Simulation summary

amorphous InGaZnO4 (a-InGaZnO4), In atom (bonded to 5 O; 2.73 Å from the defect) at interstitial H (charge -1; as H on metal; nearest metals Zn at 1.6 Å, Zn at 1.8 Å, In at 2.7 Å, In at 2.7 Å and Zn at 3.2 Å) by r2SCAN (remark: not checked against measurements; a learned potential made the glass; usually not the lowest form at this charge; includes a lasting rearrangement of the glass; without the cell's charged background, about 0.2 eV higher per unit of positive charge; with the core hole its sign may differ) => In 1s XPS binding energy shift (initial-state approximation) referenced to the mean of all In sites in the defect-free film -0.21 eV, initial-state ΔBE(In 1s) vs. the same atom without the defect -0.13 eV